First-principles data

According to TASK, H-decorated In vacancy near the interface of amorphous Al2O3 on amorphous In3GaZn2O8 (2.3 Å into the a-In3GaZn2O8 from interface 1) (remark: one site in one model; the glass itself may hold the carrier; the passivant doesn't stay bonded at the defect; the same calculation in HSE06 missed its lab check) has a (+1/0) charge transition level above the a-In3GaZn2O8 VBM of 0.44 eV.